Calculated properties

At the PET-OMat-S (machine-learned potential) level, HgZn4S2Te3 (Cm) shows a softest optical mode frequency at q = 0 (negative if unstable) of 24.60 cm-1. At the r²SCAN level, WCr3Al2C2 (P3m1) shows a softest optical mode frequency at q = 0 (negative if unstable) of 84.48 cm-1. According to PBEsol, Ni2B (dinickel boride) (Pnma) has a softest optical mode frequency at q = 0 (negative if unstable) of 107.3 cm-1. At the PBEsol level, Rb2H2Te (C2/c) shows a softest optical mode frequency at q = 0 (negative if unstable) of -109.7 cm-1. At the r²SCAN level, CoCuAl3 (R3m) (remark: doubtful) shows a softest optical mode frequency at q = 0 (negative if unstable) of 95.92 cm-1. According to PBEsol, Mn2Ag2AlS6 (C2/m) has a softest optical mode frequency at q = 0 (negative if unstable) of 36.34 cm-1. According to MACE-MPA-0 (machine-learned potential), Rh3GeBi2 (Cmc21) has a softest optical mode frequency at q = 0 (negative if unstable) of 51.82 cm-1. At the SevenNet-0 (machine-learned potential) level, Mg2Au9 (C2/m) shows a softest optical mode frequency at q = 0 (negative if unstable) of 36.13 cm-1. At the PBEsol level, Cu2ZnSiS3Se (Cm) shows a softest optical mode frequency at q = 0 (negative if unstable) of 74.99 cm-1. At the PET-MAD-S 1.6 (machine-learned potential) level, Pt7Ga2Sn (I4/mmm) shows a softest optical mode frequency at q = 0 (negative if unstable) of 51.77 cm-1. According to r²SCAN, MnCo3Al2 (P4/mmm) has a softest optical mode frequency at q = 0 (negative if unstable) of 159.9 cm-1. At the PET-MAD-S 1.6 (machine-learned potential) level, In3PAs2 (Imm2) shows a softest optical mode frequency at q = 0 (negative if unstable) of 55.53 cm-1. At the Stillinger-Weber (force field) level, Hg3ZnS4 (Cm) shows a softest optical mode frequency at q = 0 (negative if unstable) of 54.42 cm-1. At the SevenNet-0 (machine-learned potential) level, MnFe3PtNi3 (P4mm) shows a softest optical mode frequency at q = 0 (negative if unstable) of 54.41 cm-1. According to PBEsol, RbZnP (P-6m2) has a softest optical mode frequency at q = 0 (negative if unstable) of 78.85 cm-1. At the SevenNet-l3i5 (machine-learned potential) level, CdHgZn3Se5 (Imm2) shows a softest optical mode frequency at q = 0 (negative if unstable) of 27.70 cm-1.